TaMoN2 in P63/mmc
functional: rSCAN
density of states within about 0.2 eV of the Fermi level: 0.316 states/eV per atom

TaPtSi in F-43m
functional: r²SCAN
density of states within about 0.2 eV of the Fermi level: 1.153 states/eV per atom
mean Fermi velocity: 2.691 10⁵ m/s

orthorhombic HfTiSi4 in F222, #22, -1% [001] uniaxial strain
functional: GGA-PBE
density of states within about 0.2 eV of the Fermi level: 0.341 states/eV per atom
energy relative to the unstrained cell: 1.809 meV/atom
uniaxial stress, positive in tension: -3.803 GPa

rhombohedral Hf2Zr2N3 in R3m, #160, -0.8% isotropic strain within the (0001) plane
functional: r2SCAN+rVV10
density of states within about 0.2 eV of the Fermi level: 0.631 states/eV per atom

tetragonal Ba2RuMnBi4 in I-4m2, #119
functional: GGA-PBE
remark: doubtful
density of states within about 0.2 eV of the Fermi level: 1.123 states/eV per atom

monoclinic Fe2NCl in C2, #5
functional: GGA-PBEsol
density of states within about 0.2 eV of the Fermi level: 0.815 states/eV per atom
mean Fermi velocity: 1.434 10⁵ m/s
spin polarisation near the Fermi level: -40.74 %
largest spin moment on one atom: 1.631 μB

orthorhombic Nb2AsP in Imm2, #44
functional: GGA-PBE
remark: doubtful
density of states within about 0.2 eV of the Fermi level: 0.194 states/eV per atom

Fe3Rh in R-3m
functional: GGA-PBEsol
density of states within about 0.2 eV of the Fermi level: 0.912 states/eV per atom
mean Fermi velocity: 3.658 10⁵ m/s
spin polarisation near the Fermi level: -1.14 %
largest spin moment on one atom: 2.518 μB

rock salt titanium nitride in Fm-3m, #225, +3% strain along [001], no Poisson relaxation
functional: GGA-PBE
density of states within about 0.2 eV of the Fermi level: 0.449 states/eV per atom
mean Fermi velocity: 6.676 10⁵ m/s
energy relative to the unstrained cell: 14.07 meV/atom
uniaxial stress, positive in tension: 14.86 GPa

orthorhombic PtAgCuAl in Pmmm, #47
functional: GGA-PBEsol
density of states within about 0.2 eV of the Fermi level: 0.370 states/eV per atom
mean Fermi velocity: 6.966 10⁵ m/s

monoclinic NbW2Mo in P2/m, #10, -1% isotropic strain within the (001) plane
functional: AM05
density of states within about 0.2 eV of the Fermi level: 0.410 states/eV per atom
mean Fermi velocity: 7.889 10⁵ m/s
energy relative to the unstrained cell: 4.640 meV/atom
mean in-plane stress, positive in tension: -4.770 GPa

orthorhombic HfNbTi2Si4 in Pmmm, #47, at 5 GPa
functional: GGA-PBE
density of states within about 0.2 eV of the Fermi level: 0.552 states/eV per atom